First-principles data

SrHoInCl₆ [P3̄1c, trigonal] / r2SCAN+rVV10 shifted to the HSE06 gap / refractive index extrapolated to infinite wavelength: 1.78 / electronic dielectric constant: 3.16 / refractive index at a wavelength of 589 nm: 1.82 / Δn(λ → ∞): 0.022 / optical anisotropy Δn (589 nm): 0.021 / Abbe's number: 25
C₈H₆ClNO [P2₁/c, monoclinic] / r2SCAN+rVV10 shifted to the HSE06 gap / refractive index extrapolated to infinite wavelength: 1.80 / electronic dielectric constant: 3.23 / refractive index at a wavelength of 589 nm: 1.85 / Δn(λ → ∞): 0.472 / optical anisotropy Δn (589 nm): 0.534 / Abbe's number: 21
C15H17BrO3S [P-1] / r2SCAN+rVV10 shifted to the HSE06 gap / refractive index extrapolated to infinite wavelength: 1.75 / electronic dielectric constant: 3.07 / refractive index at a wavelength of 589 nm: 1.79 / Δn(λ → ∞): 0.302 / optical anisotropy Δn (589 nm): 0.346 / Abbe's number: 26
Nb(S₂)(P₂S₆) [Cmce, orthorhombic] / r2SCAN+rVV10 shifted to the HSE06 gap / refractive index extrapolated to infinite wavelength: 2.32 / electronic dielectric constant: 5.40 / refractive index at a wavelength of 589 nm: 2.47 / Δn(λ → ∞): 0.248 / optical anisotropy Δn (589 nm): 0.336 / photon energy at which the direct absorption coefficient reaches 1 μm⁻¹: 2.45 eV
C₁₁H₁₂CuMoN₂O₉P₂ [P1̄, triclinic] / r2SCAN+rVV10 shifted to the HSE06 gap / refractive index extrapolated to infinite wavelength: 1.83 / electronic dielectric constant: 3.34 / refractive index at a wavelength of 589 nm: 1.88 / Δn(λ → ∞): 0.261 / optical anisotropy Δn (589 nm): 0.293 / Abbe's number: 23
SrNpO₃ [Imma, orthorhombic] / r2SCAN shifted to the HSE06 gap / refractive index extrapolated to infinite wavelength: 1.98 / electronic dielectric constant: 3.92 / refractive index at a wavelength of 589 nm: 2.02 / Δn(λ → ∞): 0.037 / optical anisotropy Δn (589 nm): 0.049 / Abbe's number: 29
SrCaTi₂Ge₂O₁₀ [P2₁, monoclinic] / r2SCAN shifted to the HSE06 gap / refractive index extrapolated to infinite wavelength: 1.97 / electronic dielectric constant: 3.88 / refractive index at a wavelength of 589 nm: 2.02 / Δn(λ → ∞): 0.146 / optical anisotropy Δn (589 nm): 0.169 / Abbe's number: 27
Cs₃Na₃MgBr₈ [R3̄m, rhombohedral] / r2SCAN+rVV10 shifted to the HSE06 gap / refractive index extrapolated to infinite wavelength: 1.67 / electronic dielectric constant: 2.78 / refractive index at a wavelength of 589 nm: 1.69 / Δn(λ → ∞): 0.024 / optical anisotropy Δn (589 nm): 0.027 / Abbe's number: 37
LaFeIrO₆ [P312, trigonal] / r2SCAN+U shifted to the HSE06 gap / refractive index extrapolated to infinite wavelength: 2.66 / electronic dielectric constant: 7.05 / refractive index at a wavelength of 589 nm: 2.72 / Δn(λ → ∞): 0.205 / optical anisotropy Δn (589 nm): 0.783 / photon energy at which the direct absorption coefficient reaches 1 μm⁻¹: 1.55 eV
YZn₃As₃ [Ama2, orthorhombic] / r2SCAN shifted to the HSE06 gap / refractive index extrapolated to infinite wavelength: 3.49 / electronic dielectric constant: 12.2 / refractive index at a wavelength of 589 nm: 4.56 / Δn(λ → ∞): 0.031 / optical anisotropy Δn (589 nm): 0.556 / photon energy at which the direct absorption coefficient reaches 1 μm⁻¹: 1.82 eV
C₁₅H₁₀F₂N₂O₅ [Pc, monoclinic] / r2SCAN+rVV10 shifted to the HSE06 gap / refractive index extrapolated to infinite wavelength: 1.82 / electronic dielectric constant: 3.30 / refractive index at a wavelength of 589 nm: 1.88 / Δn(λ → ∞): 0.488 / optical anisotropy Δn (589 nm): 0.562 / Abbe's number: 15
Ca₂NbN₃ [Cmce, orthorhombic] / r2SCAN shifted to the HSE06 gap / refractive index extrapolated to infinite wavelength: 2.45 / electronic dielectric constant: 6.01 / refractive index at a wavelength of 589 nm: 2.61 / Δn(λ → ∞): 0.129 / optical anisotropy Δn (589 nm): 0.106 / Abbe's number: 11
LiHgPuO₅ [C2/c, monoclinic] / r2SCAN shifted to the HSE06 gap / refractive index extrapolated to infinite wavelength: 2.23 / electronic dielectric constant: 4.98 / refractive index at a wavelength of 589 nm: 2.41 / Δn(λ → ∞): 0.129 / optical anisotropy Δn (589 nm): 0.230 / photon energy at which the direct absorption coefficient reaches 1 μm⁻¹: 2.78 eV
Sr₂Bi₂O₂S₃ [C2/m, monoclinic] / r2SCAN shifted to the HSE06 gap + spin-orbit coupling / refractive index extrapolated to infinite wavelength: 2.82 / electronic dielectric constant: 7.95 / refractive index at a wavelength of 589 nm: 3.36 / Δn(λ → ∞): 0.844 / optical anisotropy Δn (589 nm): 1.487 / photon energy at which the direct absorption coefficient reaches 1 μm⁻¹: 1.72 eV
CuInZrS₃ [Cmcm, orthorhombic] / r2SCAN shifted to the HSE06 gap / refractive index extrapolated to infinite wavelength: 3.22 / electronic dielectric constant: 10.4 / refractive index at a wavelength of 589 nm: 3.67 / Δn(λ → ∞): 0.155 / optical anisotropy Δn (589 nm): 0.652 / photon energy at which the direct absorption coefficient reaches 1 μm⁻¹: 1.33 eV
chromium difluoride dioxide [P2₁/c, monoclinic] / r2SCAN+rVV10 shifted to the HSE06 gap / refractive index extrapolated to infinite wavelength: 2.00 / electronic dielectric constant: 4.01 / refractive index at a wavelength of 589 nm: 2.08 / Δn(λ → ∞): 0.271 / optical anisotropy Δn (589 nm): 0.308 / Abbe's number: 19